| Crystal | Case | Functional | Remark | Result |
|---|---|---|---|---|
| a-InGaO (In:Ga = 3:1) | Ga atom (neighbours O at 1.83, 1.91, 1.93, 1.96 and 2.16 Å; nearest metal In at 3.13 Å; 2.69 Å from the defect) at interstitial H (charge +1; as a hydroxyl; nearest metals In at 2.6 Å, Ga at 2.6 Å, Ga at 2.7 Å, In at 2.9 Å and In at 2.9 Å) | LAK on r2SCAN geometries | such values missed their lab check; a learned potential made the glass | C_Q (e²qQ/h) of ⁷¹Ga 16.3 MHz; quadrupolar asymmetry 0.29 |
| amorphous In-Ga-Zn oxide (In:Ga:Zn = 3:1:1) | Ga atom (bonded to 4 O; 3.30 Å from the defect) at an O vacancy (charge +2; the missing O was bonded to 1 In, 1 Ga and 1 Zn; nearest metals In at 2.1 Å, Ga at 2.1 Å, Zn at 2.4 Å, In at 3.2 Å and Ga at 3.3 Å) | LAK on r2SCAN geometries | such values missed their lab check; a learned potential made the glass | C_Q (e²qQ/h) of ⁷¹Ga 14.7 MHz |